Simulation summary

1. Co2Zn2SnSi [Amm2]: r2SCAN lattice parameter a 4.283 angstrom, cell length b 5.341 angstrom, length of lattice vector c 7.934 angstrom, density ρ 7.237 g cm⁻³, average nearest-neighbor distance 2.396 angstrom, mean nearest-neighbour (NN) distance of silicon for a coordination number of 10 2.621 angstrom